Simulation summary

bare Rh(111) slab, reaction MoCl5 → MoCl4* + Cl*, 0.99 nm² cell by r2SCAN+rVV10 (remark: r2SCAN+rVV10's magnetism here may be an artefact) -> dTS(Mo–Cl) of the bond cleaved in the reaction 3.23 angstrom, lower bound on the imaginary frequency along the reaction coordinate at the transition state 99 cm^-1, zero-point vibrational energy (ZPVE) correction to the transition-state energy vs separated reactants 0.00 eV
uncovered Co(0001) surface, reaction MoCl4* → MoCl3* + Cl* (further dissociation; following MoCl5 → MoCl4* + Cl*; the grafted Mo is bonded to seven Co of the surface), 0.84 nm² cell by r2SCAN+rVV10 -> TS bond length of the Mo–Cl bond that is cleaved 3.30 angstrom, νi(TS), lower bound 27 cm^-1